Simulation summary

GaAs:Bi (F-43m, N_Bi = 6.9×10²⁰ cm⁻³, 3.12% of As sites), periodic charge-neutral doping, pristine r2SCAN lattice constants, SOC not included
functional: LAK on r²SCAN geometries
remark: not checked against measurements
band velocity relative to the undoped band's (corrected for the array's band folding, conduction band, at the level that one electron per dopant would reach): 1.01
spectral weight kept by the unfolded band (conduction band, at the level that one electron per dopant would reach): 97 %
share of the band on Bi (conduction band, at the level that one electron per dopant would reach): 0.9 %
share of the band on the replaced atom before doping (conduction band, at the level that one electron per dopant would reach): 1.2 %

InAs:Te (F-43m, N_Te = 6.6×10²⁰ cm⁻³, 3.7% of As sites), neutral dopants in a periodic supercell, lattice constants fixed at the undoped r2SCAN+rVV10 values, without SOC
functional: HSE06 on r²SCAN geometries
remark: not checked against measurements
band velocity relative to the undoped band's (corrected for the array's band folding, at the Fermi surface): 1
spectral weight kept by the unfolded band (at the Fermi surface): 99 %
share of the band on Te (at the Fermi surface): 1.8 %
share of the band on the replaced atom before doping (at the Fermi surface): 1.5 %

P-substituted Si3Ge (P-4m2 host, 6.25% P occupancy of the Ge sites, 7.5×10²⁰ dopants per cm³), neutral dopants arranged periodically in an ordered alloy, fixed undoped r2SCAN cell, without spin-orbit interaction
functional: HSE06 on r²SCAN geometries
remark: not checked against measurements
band velocity relative to the undoped band's (corrected for the array's band folding, at the Fermi surface): 1
spectral weight kept by the unfolded band (at the Fermi surface): 96 %
share of the band on P (at the Fermi surface): 3.8 %
share of the band on the replaced atom before doping (at the Fermi surface): 1.7 %

4H-SiC:N (P63mc, [N] = 1.0×10²¹ cm⁻³, 2.08% of C sites), neutral dopants periodically arranged on quasi-cubic sites (4 Si neighbors, symmetry 3m), undoped lattice constants from r2SCAN, SOC omitted
functional: r²SCAN
remark: not checked against measurements; another form is close in energy, and other methods may prefer it
band velocity relative to the undoped band's (corrected for the array's band folding, at the Fermi surface): 1.01
spectral weight kept by the unfolded band (at the Fermi surface): 98 %
share of the band on N (at the Fermi surface): 3.2 %
share of the band on the replaced atom before doping (at the Fermi surface): 0.9 %

bulk Si (Fd-3m) containing Al_Si defects at a site fraction of 0.781% (3.9×10²⁰ cm⁻³), periodic charge-neutral doping, pristine r2SCAN lattice constants, SOC not included
functional: LAK on r²SCAN geometries
remark: not checked against measurements
band velocity relative to the undoped band's (corrected for the array's band folding, at the Fermi surface): 0.94
spectral weight kept by the unfolded band (at the Fermi surface): 86 %
share of the band on Al (at the Fermi surface): 3.4 %
share of the band on the replaced atom before doping (at the Fermi surface): 0.8 %

crystalline SiGe (F-43m) containing 6.25 B_Ge impurities per hundred Ge sites (1.5×10²¹ cm⁻³), neutral dopants arranged periodically in an ordered alloy, fixed undoped r2SCAN cell, without spin-orbit interaction
functional: LAK on r²SCAN geometries
remark: not checked against measurements
band velocity relative to the undoped band's (corrected for the array's band folding, at the Fermi surface): 0.98
spectral weight kept by the unfolded band (at the Fermi surface): 97 %
share of the band on B (at the Fermi surface): 2.7 %
share of the band on the replaced atom before doping (at the Fermi surface): 3.6 %

As-doped Si3Ge (P-4m2, 2.08% of Si sites substituted, 7.5×10²⁰ cm⁻³), ordered alloy, periodic array of neutral dopants, site beside 2 Si and 2 Ge, at the undoped r2SCAN lattice, site symmetry mm2, no spin-orbit coupling
functional: LAK on r²SCAN geometries
remark: not checked against measurements; another form is close in energy, and other methods may prefer it
band velocity relative to the undoped band's (corrected for the array's band folding, at the Fermi surface): 0.98
spectral weight kept by the unfolded band (at the Fermi surface): 90 %
share of the band on As (at the Fermi surface): 5.4 %
share of the band on the replaced atom before doping (at the Fermi surface): 1.5 %

In2O3 (Ia-3) with H on 4.17% of the O sites (1.9×10²¹ cm⁻³), periodic array of neutral dopants, at the undoped r2SCAN lattice, no spin-orbit coupling
functional: r²SCAN
remark: not checked against measurements
band velocity relative to the undoped band's (corrected for the array's band folding, at the Fermi surface): 0.83
spectral weight kept by the unfolded band (at the Fermi surface): 82 %
share of the band on H (at the Fermi surface): 1.0 %
share of the band on the replaced atom before doping (at the Fermi surface): 1.9 %

cubic SiC (3C, F-43m) with 3.7% of the silicon atoms replaced by gallium (1.8×10²¹ cm⁻³), periodic charge-neutral doping, pristine r2SCAN lattice constants, SOC not included
functional: HSE06 on r²SCAN geometries
remark: not checked against measurements
band velocity relative to the undoped band's (corrected for the array's band folding, at the Fermi surface): 0.94
spectral weight kept by the unfolded band (at the Fermi surface): 78 %
share of the band on Ga (at the Fermi surface): 7.2 %
share of the band on the replaced atom before doping (at the Fermi surface): 1.0 %

WSe2 (2H polytype, P63/mmc) containing 5.0×10²⁰ Ta atoms per cm³ on 3.12% of its W lattice sites, layered bulk, neutral dopants in a periodic supercell, undoped r2SCAN+rVV10 lattice parameters, without SOC
functional: LAK on r²SCAN+rVV10 geometries
remark: not checked against measurements
band velocity relative to the undoped band's (corrected for the array's band folding, at the Fermi surface): 0.97
spectral weight kept by the unfolded band (at the Fermi surface): 79 %
share of the band on Ta (at the Fermi surface): 5.9 %
share of the band on the replaced atom before doping (at the Fermi surface): 2.3 %

Y-doped ZnO (P63mc, 2.78% of Zn sites substituted, 1.2×10²¹ cm⁻³), periodic charge-neutral doping, pristine r2SCAN lattice constants, SOC not included
functional: TASK on r²SCAN geometries
remark: not checked against measurements
band velocity relative to the undoped band's (corrected for the array's band folding, at the Fermi surface): 1
spectral weight kept by the unfolded band (at the Fermi surface): 97 %
share of the band on Y (at the Fermi surface): 1.3 %
share of the band on the replaced atom before doping (at the Fermi surface): 1.2 %

InGaZnO4 (R3m) with [Sn_In] = 4.9×10²⁰ cm⁻³ (4% of all In sites), Ga/Zn layer-ordered crystal, periodic neutral dopants, pristine r2SCAN cell, no SOC
functional: LAK on r²SCAN geometries
remark: not checked against measurements
band velocity relative to the undoped band's (corrected for the array's band folding, at the Fermi surface): 0.99
spectral weight kept by the unfolded band (at the Fermi surface): 99 %
share of the band on Sn (at the Fermi surface): 1.9 %
share of the band on the replaced atom before doping (at the Fermi surface): 1.1 %

WSe2 (2H polytype, P63/mmc) containing 5.0×10²⁰ As atoms per cm³ on 1.56% of its Se lattice sites, layered bulk, neutral dopants in a periodic supercell, undoped r2SCAN+rVV10 lattice parameters, without SOC
functional: TASK on r²SCAN+rVV10 geometries
remark: not checked against measurements
band velocity relative to the undoped band's (corrected for the array's band folding, at the Fermi surface): 0.96
spectral weight kept by the unfolded band (at the Fermi surface): 78 %
share of the band on As (at the Fermi surface): 3.2 %
share of the band on the replaced atom before doping (at the Fermi surface): 0.4 %

cubic SiC (3C, F-43m) with 6.25% of the carbon atoms replaced by nitrogen (3.0×10²¹ cm⁻³), periodic charge-neutral doping, pristine r2SCAN lattice constants, SOC not included
functional: LAK on r²SCAN geometries
remark: not checked against measurements
band velocity relative to the undoped band's (corrected for the array's band folding, at the Fermi surface): 1.01
spectral weight kept by the unfolded band (at the Fermi surface): 95 %
share of the band on N (at the Fermi surface): 3.2 %
share of the band on the replaced atom before doping (at the Fermi surface): 1.4 %

cubic SiC (3C, F-43m) with 3.12% of the carbon atoms replaced by gallium (1.5×10²¹ cm⁻³), periodic charge-neutral doping, pristine r2SCAN lattice constants, SOC not included
functional: TASK on r²SCAN geometries
remark: not checked against measurements
band velocity relative to the undoped band's (corrected for the array's band folding, valence band, at the level that one hole per dopant would reach): 0.95
spectral weight kept by the unfolded band (valence band, at the level that one hole per dopant would reach): 63 %
share of the band on Ga (valence band, at the level that one hole per dopant would reach): 1.3 %
share of the band on the replaced atom before doping (valence band, at the level that one hole per dopant would reach): 2.3 %

4H-SiC:Sn (P63mc, [Sn] = 1.3×10²¹ cm⁻³, 2.78% of C sites), neutral impurity under periodic boundary conditions, hexagonal-layer site surrounded by 4 Si, site-symmetry group 3m, cell held at the undoped r2SCAN lattice, without spin-orbit coupling
functional: r²SCAN
remark: not checked against measurements; another form is close in energy, and other methods may prefer it
band velocity relative to the undoped band's (corrected for the array's band folding, conduction band, at the level that one electron per dopant would reach): 0.99
spectral weight kept by the unfolded band (conduction band, at the level that one electron per dopant would reach): 83 %
share of the band on Sn (conduction band, at the level that one electron per dopant would reach): 4.5 %
share of the band on the replaced atom before doping (conduction band, at the level that one electron per dopant would reach): 0.7 %